First-principles data

formula, symmetry, system, functional, density of states within about 0.2 eV of the Fermi energy [states/eV per atom]
Hf2N5NbZr2, I4mm, "(110) surface, 4.5 Å thick film", DFT (PBEsol), 0.489
Co2CsP2, I4/mmm, "(100) surface, 3.6 Å thick film", MGGAC, 1.095